| Formula | Space group | Method | Remark | InGaSSe–InAlSSe mixing energy (Pm endmembers as reference) [meV per atom] |
|---|---|---|---|---|
| ordered In<sub>0.5</sub>Al<sub>0.125</sub>Ga<sub>0.375</sub>S<sub>0.5</sub>Se<sub>0.5</sub> | Pm | HSE06+D3(BJ) | doubtful: it includes the strain energy of another functional's geometry | -4.516 |